Q: What does DFT-HSE06 give for an atomically thin sheet of Sn2Ge2SSe3 (No. 6) (layer number N = 1) (remark: doubtful)?
A: The electron affinity is 3.04 eV.

Q: What does DFT-r2SCAN give for the (11-20) surface of LaCo2Ge (R-3m) (8.1 Å film)?
A: The calculated electronic band gap is 0.00 eV.

Task: estimate the WC result for a Cu3Au-type Cu3Pt(111) slab (8.5 Å thick layer).
Answer: DOS within ~0.2 eV of EF 0.373 states/eV per atom

Task: estimate the DFT-PBE result for the (010) surface of sodium lanthanum lutetium sulfide Na2LaLuS4 (No. 12) (10.1 Å thick layer).
Answer: electron affinity 2.60 eV

Task: estimate the SCAN result for nitrogen at the oxygen position (NO) (site 7 of 9) in lanthanum yttrium oxide LaYO3 (No. 156) (11.1% N substitution) (remark: doubtful).
Answer: M_tot per cell 1 μ_B and largest on-site spin moment 0.297 μ_B

Q: What does DFT-PBEsol give for a B2 FeCo(110) slab (No. 221) (11.9 Å thick layer)?
A: The vacuum work function is 4.96 eV.

Task: estimate the MACE-MPA-0 (machine-learned potential) result for the (110) surface of zinc-blende InP (F-43m) (6.3 Å film).
Answer: γ_surf 0.57 J m⁻²
In the lab, it shows a surface energy of 0.86 J/m² (single crystal, (110) face, indentation bend fracture).

Q: What does DFT-PBE give for an intermetallic W3Mo2(100) slab (No. 12) (6.5 Å thick layer)?
A: The mean nearest-neighbour distance is 2.619 Å, the distance between the top and bottom atomic planes of the slab is 4.878 Å and the min. internuclear distance is 2.591 Å.